Calculated properties

- SiO₂ film on Si₃N₄, Si dangling bond (backed by three N) with Sb in place of the Si (charge -2; 6.5 Å into the amorphous Si3N4 from the interface; nearest its centre are Sb at 0.0 Å, N at 2.1 Å and N at 2.2 Å) in a stack: PBEsol on HSE06 geometries (remark: atoms' shifts narrowly missed their lab check; one small model of the interface; the defect has rebonded away from its first site) initial-state N 1s binding-energy shift caused by the defect (one atom 3.6 Å from the defect's centre, the lower in value of 2 sorts there) -2.41 eV, initial-state N 1s binding-energy shift caused by the defect (one atom 3.6 Å from the defect's centre, the higher in value of 2 sorts there) -0.96 eV, initial-state Si 2p binding-energy shift caused by the defect (one atom 3.8 Å from the defect's centre) -1.50 eV
- Si3N4 on the polar faces of GaN, N vacancy (charge +1; 3.4 Å into the amorphous Si3N4 from the interface at the Ga face (0001) of GaN; nearest its centre are Si at 1.6 Å, Si at 1.6 Å and Si at 2.2 Å) in a stack: PBEsol on HSE06 geometries (remark: atoms' shifts narrowly missed their lab check; one small model of the interface) initial-state N 1s binding-energy shift caused by the defect (one atom 2.7 Å from the defect's centre, the highest in value of 4 sorts there) 0.98 eV, initial-state N 1s binding-energy shift caused by the defect (one atom 2.8 Å from the defect's centre, the lower in value of 2 sorts there) 0.35 eV, initial-state N 1s binding-energy shift caused by the defect (one atom 2.8 Å from the defect's centre, the higher in value of 2 sorts there) 0.44 eV, initial-state N 1s binding-energy shift caused by the defect (one atom 2.9 Å from the defect's centre) 0.48 eV, initial-state N 1s binding-energy shift caused by the defect (one atom 3.0 Å from the defect's centre) 0.29 eV, initial-state N 1s binding-energy shift caused by the defect (one atom 3.2 Å from the defect's centre) 0.80 eV
- SiO₂/GaN(11̄00) stack, N vacancy (charge -1; 4.4 Å into the GaN from the interface; nearest its centre are Ga at 1.8 Å, Ga at 1.8 Å and Ga at 1.8 Å) in a stack: PBEsol on HSE06 geometries (remark: atoms' shifts narrowly missed their lab check; one small model of the interface) initial-state N 1s binding-energy shift caused by the defect (one atom 3.2 Å from the defect's centre, the lower in value of 2 sorts there) -0.59 eV, initial-state N 1s binding-energy shift caused by the defect (one atom 3.2 Å from the defect's centre, the higher in value of 2 sorts there) -0.48 eV, initial-state Ga 2p binding-energy shift caused by the defect (one atom 3.2 Å from the defect's centre) -0.46 eV, initial-state N 1s binding-energy shift caused by the defect (mean over 4 atoms 3.3 Å from the defect's centre) -0.56 eV, initial-state N 1s binding-energy shift caused by the defect (one atom 3.4 Å from the defect's centre) -0.69 eV
- Si₃N₄ on polar-face Al₀.₂₅Ga₀.₇₅N, N dangling bond (backed by two Si and one Ga) (charge +1; 1.3 Å into the amorphous Si3N4 from the interface at the metal face (0001) of Al0.25Ga0.75N; nearest its centre are N at 0.0 Å, Si at 1.7 Å and Si at 1.8 Å) in a stack: PBEsol on HSE06 geometries (remark: atoms' shifts narrowly missed their lab check; one small model of the interface; includes a wider rearrangement of the stack) initial-state N 1s binding-energy shift caused by the defect (one atom 2.9 Å from the defect's centre) 0.36 eV, initial-state N 1s binding-energy shift caused by the defect (one atom 3.0 Å from the defect's centre, the 3rd highest in value of 3 sorts there) -0.07 eV, initial-state N 1s binding-energy shift caused by the defect (one atom 3.0 Å from the defect's centre, the 2nd highest in value of 3 sorts there) 0.09 eV, initial-state N 1s binding-energy shift caused by the defect (one atom 3.0 Å from the defect's centre, the highest in value of 3 sorts there) 0.25 eV, initial-state Ga 2p binding-energy shift caused by the defect (one atom 3.1 Å from the defect's centre) 0.81 eV, initial-state N 1s binding-energy shift caused by the defect (one atom 3.1 Å from the defect's centre) 0.09 eV
- Si(111)–Si₃N₄ interface, N vacancy (charge 0; spin moment 1 μB; 1.2 Å into the amorphous Si3N4 from the interface; nearest its centre are Si at 1.6 Å, Si at 1.8 Å and Si at 2.2 Å) in a stack: PBEsol on HSE06 geometries (remark: atoms' shifts narrowly missed their lab check; one small model of the interface) initial-state N 1s binding-energy shift caused by the defect (one atom 3.0 Å from the defect's centre, the lower in value of 2 sorts there) 0.00 eV, initial-state N 1s binding-energy shift caused by the defect (one atom 3.0 Å from the defect's centre, the higher in value of 2 sorts there) 0.14 eV, initial-state Si 2p binding-energy shift caused by the defect (one atom 3.1 Å from the defect's centre) 0.15 eV, initial-state N 1s binding-energy shift caused by the defect (one atom 3.2 Å from the defect's centre) -0.06 eV, initial-state N 1s binding-energy shift caused by the defect (one atom 3.4 Å from the defect's centre) -0.07 eV, initial-state Si 2p binding-energy shift caused by the defect (one atom 3.4 Å from the defect's centre) 0.16 eV